Compound; System; Theory; Remark; Result
inward diffusion of P at the Ni-terminated δ-Ni2Si(100) surface; axes b < a < c, 1.9 P atoms/nm², from its most stable site on the surface to that up to 2.15 Å deep; RPBE + harmonic transition-state theory on rescaled rev-vdW-DF2 geometries and vibrations; "not checked against measurements; the saddle leads to a state with a displaced host atom"; "log₁₀(k/s⁻¹) at 200 °C -2.5; log₁₀(k/s⁻¹) at 300 °C 0.1; log₁₀(k/s⁻¹) at 400 °C 2.0"
carbon at the (20-21)[1-210] symmetric tilt grain boundary in hcp ruthenium; 1 solute atom per 0.72 nm²; DFT-r2SCAN; this method missed its lab check; solute binding energy at the most stable site relative to an interstitial site in bulk Ru, negative if bound -1.26 eV
isolated Cl⁰–Ti⁰ atom pair; in the lowest electronic state located; scalar-relativistic r2SCAN; -; "energy gap between the two lowest electronic configurations found at 0.2 Å 0.71 eV; energy gap between the two lowest electronic configurations found at 0.25 Å 0.43 eV; energy gap between the two lowest electronic configurations found at 0.45 Å 0.19 eV; energy gap between the two lowest electronic configurations found at 0.7 Å 0.09 eV; energy gap between the two lowest electronic configurations found at 0.8 Å 0.19 eV; energy gap between the two lowest electronic configurations found at 0.9 Å 0.77 eV"
amorphous phase of In-Ga-Zn-O with 10:1:1 cation stoichiometry; O atom (bonded to 3 In and 1 Zn at 2.06 to 2.36 Å), quenched, defect-free, sample ID 3; LAK on r2SCAN geometries; "such values missed their lab check; a learned potential made the glass"; oxygen-17 quadrupolar coupling C_Q -2.25 MHz